Computed values

With RPBE on r2SCAN geometries, we obtain for one impact of a neutral 25 eV Ar atom on 1L-WS$_{2}$ (incident along the normal, aimed at a point 0.1 Å from the highest W atom, on a line that passes 1.77 Å from S at the top and 1.80 Å from S at the top, slab at 0 K, at the moment of the greatest force on the projectile) (remark: not checked against measurements; one trajectory, not a mean) a potential energy relative to the slab at rest and the projectile at infinity of 18.96 eV.
Calculations on one impact of a neutral 25 eV Ar atom on bare (0001) surface of β-Si$_{3}$N$_{4}$ in a reconstructed form (at normal incidence, lateral offsets 1.78 Å from N (0.8 Å down from the top) and 0.46 Å from Si (1.9 Å down from the top), surface at 0 K, at F$_{max}$ on the projectile) with HSE06 on r2SCAN geometries (remark: not checked against measurements; one trajectory, not a mean) yield a potential energy relative to the slab at rest and the projectile at infinity of 14.27 eV.
Calculations on one impact of a neutral 25 eV H atom on amorphous SiO$_{2}$ with 4.1 Si-CH$_{3}$ per nm² (incident along the normal, aimed at a point 0.1 Å from the highest Si atom, on a line that passes 1.28 Å from H 1.7 Å above the top and 1.40 Å from C 0.8 Å above the top, slab at 0 K, at the moment of the greatest force on the projectile) with PBEsol on r2SCAN geometries (remark: not checked against measurements; the pseudopotentials make the closest collision's repulsion too low; one trajectory, not a mean; a learned potential made the glass) yield a potential energy relative to the slab at rest and the projectile at infinity of 23.27 eV.
Calculations on one impact of a neutral 35 eV Ar atom on GaN (0001) bearing three Cl atoms for each four Ga atoms of the top layer (θ$_{in}$ = 0°, aimed 0.1 Å from the topmost atom, here Cl, along a line 0.13 Å from Cl 2.1 Å above the top and 0.40 Å from Ga in the top level, surface at 0 K, at peak projectile force) with r2SCAN+rVV10 on r2SCAN geometries (remark: not checked against measurements; one trajectory, not a mean) yield a potential energy relative to the slab at rest and the projectile at infinity of 18.50 eV.